First-principles data

- In₂Al₆As₇P (P3m1, no. 156): rSCAN (remark: doubtful) electron effective mass 0.33 electron masses
- C₉H₅N (P1̄, no. 2), under an applied pressure of 2 GPa: rVV10 (remark: doubtful) electron effective mass 2.72 electron masses
- RbNbCl₆ (C2/m, no. 12), same cell size and shape as RbVCl₆: hybrid DFT (HSE06) electron effective mass 1.71 electron masses
- barium chromate (BaCrO₄) (I4₁/a, no. 88), under an applied pressure of 10 GPa: DFT (r2SCAN) electron effective mass 3.43 electron masses
- Ga₄TeSe₃ (P6₃mc, no. 186): r²SCAN+D4 electron effective mass 0.12 electron masses
- Mo2O2ICl7 (P1): GLLB-SC electron effective mass 1.72 electron masses
- MgZn4O5 (Immm), +2% biaxial strain in the (001) plane, other dimensions held: DFT (r2SCAN) electron effective mass 0.23 electron masses
- Cu₅PO₄Te (P4/nmm, no. 129): DFT (r2SCAN) electron effective mass 0.27 electron masses
- MgZrCoIn (F-43m): r²SCAN+rVV10 electron effective mass 1.33 electron masses
- CAl₄Cl₆O (R3m, no. 160): DFT (LDA) electron effective mass 0.86 electron masses
- CB₄Cl₆O (R3m, no. 160), under an applied pressure of 1 GPa: rVV10 (remark: doubtful) electron effective mass 1.88 electron masses
- Na₃RuF₇ (Cm, no. 8): hybrid DFT (HSE06) (remark: doubtful) electron effective mass 8.41 electron masses
- boron monoselenide (BSe) (R3̄m, no. 166), under an applied pressure of 4 GPa: TASK electron effective mass 0.34 electron masses
- Na₂PtC₆N₆ (P3̄1m, no. 162), under biaxial strain of +1% in the (0001) plane: DFT (r2SCAN) electron effective mass 3.48 electron masses
- GeZrF₆ (Cmme, no. 67): DFT (r2SCAN) (remark: doubtful) electron effective mass 7.40 electron masses
- Ga₂TeSe₄ (I4/m, no. 87), under uniaxial strain of -1% in the [001] direction: GLLB-SC electron effective mass 0.28 electron masses
- Pb3HgSe4 (P1): MS-PBEl electron effective mass 0.27 electron masses
- CaNaAuGeS₄ (C2, no. 5), under biaxial strain of -4.5% in the (010) plane, other dimensions fixed: DFT-PBEsol electron effective mass 0.51 electron masses
- Hg₂Zn₄SeTe₅ (P3m1, no. 156): hybrid DFT (HSE06) electron effective mass 0.07 electron masses
- tristrontium tungstate (Sr₃WO₆) (C2/m, no. 12), under biaxial strain of -1% in the (010) plane: MVS electron effective mass 0.99 electron masses
- NaScO₂ (R3̄m, no. 166), same cell size and shape as NaYbO₂: r²SCAN+rVV10 electron effective mass 1.38 electron masses
- Ga₅Sb₃Se₃ (Pmm2, no. 25): DFT (r2SCAN) (remark: doubtful) electron effective mass 0.19 electron masses
- MgCd₂Zn₂O₅ (P1, no. 1): DFT (r2SCAN) electron effective mass 0.18 electron masses
- MgCdZnSe₃ (P6₃mc, no. 186): DFT-PBEsol electron effective mass 0.10 electron masses
- La3CuO6 (P2/m): DFT-PBEsol (remark: doubtful) electron effective mass 2.57 electron masses
- CF₂OS (P2₁/c, no. 14): vdW-DF2 electron effective mass 4.88 electron masses
- GaB₂N₂As (Fmm2, no. 42): rev-vdW-DF2 electron effective mass 0.35 electron masses
- Sr₄ZnCdPb₄O₂S₁₂ (P4̄, no. 81): HSE12s electron effective mass 0.24 electron masses
- potassium oxide (K₂O) (R3̄m, no. 166): DFT-PBEsol electron effective mass 0.53 electron masses
- HfO₃ (Cmcm, no. 63): rev-vdW-DF2 electron effective mass 1.00 electron masses
- C₄H₆S₂ (Fdd2, no. 43): HSE06+D3(BJ) electron effective mass 1.05 electron masses
- tungsten oxytetrabromide (WOBr₄) (I4, no. 79), under biaxial strain of -2.25% in the (001) plane, other dimensions fixed: DFT (LDA) (remark: doubtful) electron effective mass 0.72 electron masses